formula  symmetry  case  functional  electronic DOS in a window of about ±0.4 eV centered on the Fermi energy [states/eV per atom]
MoVS3Se  P1  Sb substituting for Mo (next to 4 S and 2 Se), 1 in 4  r²SCAN+D3(BJ)  0.502